First-principles data

PbSnO3 (P4mm); r²SCAN (remark: doubtful: it includes the strain energy of another functional's geometry); heat of formation -1.57 eV atom⁻¹
Mg2CdO3 (Immm); GGA-PBEsol (remark: doubtful: it includes the strain energy of another functional's geometry); heat of formation -2.24 eV atom⁻¹